Calculated properties

| Compound | Case | Functional | Remark | Result |
|---|---|---|---|---|
| amorphous InGaZnO4 (cooled at 3 K/ps) | O atom (bonded to 1 In and 2 Ga at 1.85 to 2.10 Å), defect-free, quenched sample 5 | DFT (r2SCAN) | such values missed their lab check; a learned potential made the glass | quadrupole coupling C_Q of ¹⁷O 3.13 MHz; field-gradient asymmetry η 0.36 |
| amorphous ternary oxide containing indium and gallium in a mole ratio of 3 to 1 | O atom (bonded to 4 In at 2.14 to 2.30 Å), quenched, defect-free, sample ID 2 | DFT (r2SCAN) | such values missed their lab check; a learned potential made the glass | quadrupole coupling C_Q of ¹⁷O 2.40 MHz; field-gradient asymmetry η 0.89 |
| In-Ga-Zn oxide (amorphous, 10:1:1 metal atomic ratio) | O atom (bonded to 2 In and 1 Ga; 2.78 Å from the defect) at interstitial H (charge +1; as a hydroxyl; nearest metals In at 2.6 Å, In at 2.6 Å, In at 3.0 Å, In at 3.1 Å and In at 3.2 Å) | HSE06 on r2SCAN geometries | such values missed their lab check; a learned potential made the glass; includes a lasting rearrangement of the glass | quadrupole coupling C_Q of ¹⁷O 4.90 MHz |
| In-Ga-Zn oxide (amorphous, 1:2:1 metal atomic ratio) | O atom (bonded to 3 Zn; 3.12 Å from the defect) at an O vacancy (charge 0; the missing O was bonded to 1 In, 2 Ga and 1 Zn; nearest metals Ga at 1.6 Å, In at 1.6 Å, Zn at 1.9 Å, Ga at 3.2 Å and Ga at 3.2 Å) | DFT (r2SCAN) | such values missed their lab check; a learned potential made the glass; includes a lasting rearrangement of the glass | quadrupole coupling C_Q of ¹⁷O 3.96 MHz; field-gradient asymmetry η 0.17 |
| In-Ga-Zn oxide (amorphous, 4:2:3 metal atomic ratio) | O atom (bonded to 2 In and 1 Ga; 3.29 Å from the defect) at interstitial H (charge -1; as a hydroxyl; nearest metals Zn at 2.4 Å, Zn at 2.4 Å, Ga at 2.5 Å, Zn at 2.6 Å and Ga at 2.8 Å) | DFT (r2SCAN) | such values missed their lab check; a learned potential made the glass; it may ionize in a larger cell; metals trap two of the electrons, and in HSE06 such forms are almost never as stable as charge +1 | quadrupole coupling C_Q of ¹⁷O 3.97 MHz; field-gradient asymmetry η 0.41 |
| amorphous In-Ga-Zn oxide (In:Ga:Zn = 4:1:1) | O atom (bonded to 1 In and 2 Zn; 2.97 Å from the defect) at interstitial H (charge +1; as a hydroxyl; nearest metals In at 2.7 Å, Ga at 2.7 Å, In at 2.7 Å, In at 2.8 Å and In at 2.9 Å) | DFT (r2SCAN) | such values missed their lab check; a learned potential made the glass; the sign means little, as η is near 1 | quadrupole coupling C_Q of ¹⁷O -4.03 MHz; field-gradient asymmetry η 0.92 |
| In-Ga-Zn oxide (amorphous, 1:3:6 metal atomic ratio) | O atom (bonded to 1 In and 2 Zn; 3.36 Å from the defect) at an O vacancy holding one H (charge -1; as H on metal; the missing O was bonded to 2 In, 1 Ga and 1 Zn; nearest metals In at 2.0 Å, Zn at 2.0 Å, Ga at 2.5 Å, In at 2.6 Å and Zn at 3.1 Å) | HSE06 on r2SCAN geometries | such values missed their lab check; a learned potential made the glass; the structure isn't a minimum in HSE06; metals trap two of the electrons, and in HSE06 such forms are almost never as stable as charge +1; includes a lasting rearrangement of the glass | quadrupole coupling C_Q of ¹⁷O 5.02 MHz |
| In-Ga-Zn oxide (amorphous, 2:1:1 metal atomic ratio) | O atom (bonded to 3 In; 3.81 Å from the defect) at an O vacancy holding one H (charge -1; as H on metal; the missing O was bonded to 3 In and 1 Zn; nearest metals In at 2.0 Å, In at 2.1 Å, Zn at 2.3 Å, In at 2.5 Å and Zn at 3.3 Å) | HSE06 on r2SCAN geometries | such values missed their lab check; a learned potential made the glass; it may ionize in a larger cell; metals trap two of the electrons, and in HSE06 such forms are almost never as stable as charge +1; includes a lasting rearrangement of the glass | quadrupole coupling C_Q of ¹⁷O 3.76 MHz |